bond cleavage in (CH3)3CNH2* to yield CH3C(CH2)(CH3)NH2* and H* on Rh(111) with an acetylacetonate adlayer of 1.9 ligands nm⁻², 1.57 nm² cell, acac: acetylacetonate by RPBE//rev-vdW-DF2 (remark: the clean surface's cell may differ in width) → transition-state energy relative to that on the clean surface, both referenced to the gas phase 0.49 eV
reaction RuCp2* + H* → Ru(Cp)* + CpH* on Al/Ru-terminated RuAl(110) by harmonic transition-state theory on RPBE//rev-vdW-DF2 (remark: the path may rise further; a lower path, on which other bonds change too, may exist; only an estimate, as no saddle converged) → log10 of the forward rate constant in s⁻¹ at 200 °C, per site at unit coverages -4.2, log10 of the forward rate constant in s⁻¹ at 300 °C, per site at unit coverages -1.4, log10 of the forward rate constant in s⁻¹ at 400 °C, per site at unit coverages 0.6, lg(k_rev/s⁻¹) at 300 °C, site-normalised, unit coverages -8.8
hexagonal La2O3 in P-3m1, substitutional chromium on the lanthanum site, overall spin moment 5 μB when the defect charge is -2, 4 μB when it is -3 by HISS (remark: one charge is never the lowest (negative U); the spin is unsure; it has rearranged away from the named sites; from an extrapolated curve; such values missed their lab check) → structural relaxation energy of the q = -3 state from the atomic positions of the q = -2 state 1.00 eV, electron–phonon coupling strength (Huang–Rhys factor) in charge state -3, from the geometry of charge state -2 51
non-crystalline In-Zn oxide of metal composition In:Zn = 2:1, O atom (bonded to 3 In and 1 Zn; 3.28 Å from the defect) at interstitial H (charge -1; as H on metal; nearest metals In at 1.8 Å, In at 1.9 Å, Zn at 2.9 Å, In at 3.0 Å and In at 3.2 Å) by DFT (r2SCAN) (remark: such values missed their lab check; a learned potential made the glass; usually not the lowest form at this charge) → nuclear quadrupole coupling constant C_Q of ¹⁷O 2.64 MHz, electric-field-gradient (EFG) asymmetry η 0.50
single Ta atom adsorbed at a close-packed step of Cu(100) by transition-state theory on RPBE with r2SCAN+rVV10's prefactor (remark: the same calculation in r2SCAN+rVV10 missed its lab check on barriers; the adatom is metastable, as it's lower once it enters or rearranges the surface; functionals disagree on its spin) → Γ_hop per path for step descent at 25 °C 4.5e-11 s⁻¹, Γ_hop per path for step descent at 100 °C 1.8e-06 s⁻¹, Γ_hop per path for step descent at 250 °C 0.32 s⁻¹, Γ_hop per path for step descent at 400 °C 260 s⁻¹
bare CoSi2(111), ending in a Si-Co-Si trilayer, ordered monolayer of the thiol C12H26S (R-SH → RS* + ½ H2, R = dodecyl), 5.47 molecules per square nanometre, with 2 in the computational cell by rev-vdW-DF2 → number of gauche torsions along the tails, Ng 0 per cell, average number of molecule–surface bonds 2 per molecule, average S–Si bond length (molecule–surface) 2.22 Å, average S–Co bond length (molecule–surface) 2.29 Å
a-HfO2 with each replaced O exchanged for 2 Br, 0.8 per nm², starting from the bare surface, recoil ejection of Br from the surface, Br sitting 0.40 Å below the top atom, 2-fold coordinated to substrate Hf, one run after a 6.696 eV kick straight out along the normal, lateral cell area 1.19 nm², 0 K by r2SCAN molecular dynamics (remark: the fragment may still share charge with the slab where its flight was stopped; a learned potential made the glass) → normal translational energy En of Br at time 116.64 fs 2.04 eV, normal translational energy En of Br at time 140.64 fs 1.78 eV
thermal ALD of TiSi2 on Si-terminated C49-TiSi2(021) (axes a < c < b) from Ti(N(CH3)2)3Cp, then SiHCl3, then H2, doses: 10 Pa for 2 s then 100 Pa for 10 s then 100 Pa for 10 s, with 5 s purges by a mean-field microkinetic model on rev-vdW-DF2 (worse than guessing on published processes) (remark: this model missed its lab check; the model has no sink for the precursor's carbon, so any that stays limits growth; some by-products' volatility is assumed; etching, with solid Si3N4 favoured; that may be false, as this functional puts deposition too far uphill; etching may be this functional's error) → net per-cycle Si growth at 400 °C -0.95 atoms/nm², net per-cycle Ti growth at 400 °C -0.48 atoms/nm²